Simulation summary

Crystal	Space group	Functional	Remark	Result
NiNpCl6	P-31m	r2SCAN+U+rVV10	-	EFG V_zz (Ni) -0.22 ×10²¹ V/m²; electric field gradient asymmetry η at the nickel nucleus 0.06; magnitude of the Ni quadrupole coupling constant 0.864 MHz; highest zero-field quadrupole resonance frequency of the Ni nuclei 0.432 MHz; EFG V_zz (Cl) -8.50 ×10²¹ V/m²; electric field gradient asymmetry η at the chlorine nucleus 0.73
Ba6PtAg3	P21/c	r2SCAN	-	nearest-neighbour Ba–Pt distance 3.09 angstrom; nearest-neighbour Ba–Ag distance 3.29 angstrom
Ba2CdBi2	Ibam	r2SCAN+rVV10	-	average QTAIM atomic volume of Ba 31.8 Å3; average QTAIM atomic volume of Cd 23.4 Å3; average QTAIM atomic volume of Bi 54.8 Å3
C28H22N4O2	P-1	r2SCAN+rVV10	-	electron band mass 7.00 m0
NiMn(PO4)2	P21/m	r2SCAN+U shifted to the HSE06 gap	-	refractive index n for 589 nm light polarised at 5° to the c axis 2.35; refractive index at 589 nm for light polarized almost perpendicular to the bc plane 2.56; RI at 589 nm (along b) 2.74
HfTi4Fe5	P4/mmm	r2SCAN	-	bulk modulus B 199 GPa
Hf3O3N2	Cmcm	r2SCAN	-	electron effective mass for density of states calculations 2.6 m0; effective density of states at the conduction band edge at 300 K 1.1e+20 cm^-3; energy separation between the two lowest conduction bands 0.00 eV; hole effective mass 1.2 m0; hole DOS mass m_dh 1.5 m0; N_v at 300 K 4.6e+19 cm^-3
C14H14N4O7	P21	r2SCAN	-	non-SOC r2SCAN band gap 1.91 eV
Ce2Pt4BeSi3	P-4m2	r2SCAN	-	density of states at the Fermi level with spin-orbit coupling 0.74 per eV per atom
Tl3SmSb2Se6	C2/m	r2SCAN+rVV10	4f levels left out	distance to the convex hull 6 meV/atom; ρ_calc 7.14 g/cm^3; formation energy with SOC -0.754 eV atom⁻¹
K2O2	Immm	r2SCAN	-	electron effective mass along a 0.72 m0; m_e* along b 0.84 m0; electron effective mass m_e* along the c direction 0.90 m0
Ni12Ga3Sn	P4/mmm	r2SCAN	-	cell volume per atom 11.4 Å³/atom
Mg2NbCo5B2	P4/mbm	r2SCAN	-	magnitude of the Nb quadrupole coupling constant 24.8 MHz; highest zero-field quadrupole resonance frequency of the Nb nuclei 4.13 MHz; EFG V_zz (B) -0.34 ×10²¹ V/m²; electric field gradient asymmetry η at the boron nucleus 0.07; magnitude of the B quadrupole coupling constant 0.331 MHz; highest zero-field quadrupole resonance frequency of the B nuclei 0.166 MHz
Cu2CrTe4	I-42m	r2SCAN+rVV10	metallic, and in good metals electrons carry most of the heat	B/G 2.15; longitudinal elastic wave velocity (v_l) 2.62 km/s; sound velocity v_T (shear mode) 1.40 km/s; average sound speed v_avg 1.57 km/s; Debye temperature T_D 157 K; minimum lattice thermal conductivity 0.34 W m⁻¹ K⁻¹
Ba2Mg3AgBi4	P-4m2	r2SCAN+rVV10	elastically unstable	ρ_calc 6.94 g/cm^3
PbMn2OsO8	Cmmm	r2SCAN+U	-	density of states at the Fermi level with spin-orbit coupling 0.16 per eV per atom
MnPd3Zn2	P4/mmm	r2SCAN	-	nearest-neighbour Pd–Zn distance 2.63 angstrom; nearest-neighbour Mn–Pd distance 2.71 angstrom
K2Li2ThO4	C2/m	r2SCAN	-	electron effective mass at 3° from the c axis 0.50 m0; m_e* along b 0.57 m0; effective mass of electrons at an angle of 3° to the normal of the (100) plane 0.65 m0
La2Co5Zn5	Pmmm	r2SCAN	-	cell volume per atom 16.1 Å³/atom
Hf2TiRh4As4	Pm	r2SCAN	-	average QTAIM atomic volume of Hf 13.3 Å3; average QTAIM atomic volume of Ti 10.4 Å3; average QTAIM atomic volume of Rh 18.0 Å3; average QTAIM atomic volume of As 18.9 Å3
CaScAl2	P4/mmm	r2SCAN	-	calculated band-gap energy 0.00 eV
Cs5CuPoO2	P4/mmm	r2SCAN+rVV10	-	effective mass of holes in the a–b plane 2.0 m0; hole effective mass along [001] 41 m0
CsCoC4O4	I-4	r2SCAN	-	effective mass of holes in the a–b plane 6.8 m0; hole effective mass along [001] 9.3 m0
Rh13Pt3	Amm2	r2SCAN	-	rhodium 4d occupation number per atom 8.1; occupied Rh 4d band center relative to the Fermi level -3.06 eV; platinum 5d occupation number per atom 8.8; occupied Pt 5d band center relative to the Fermi level -4.01 eV